LiN$_2$NiSr$_2$ in No. 47 | r2SCAN | E$_{form}$: -0.6 eV atom⁻¹
Ba2PbB6O12 in R-3c | r2SCAN | total magnetic moment per atom: 0.0 Bohr magnetons per atom
AuCd$_2$S$_4$Y in No. 164 | r²SCAN+rVV10 | volume: 26 A^3/atom
BaGaLaO$_4$ in No. 107 | r2SCAN | total (electronic + ionic) dielectric constant: 36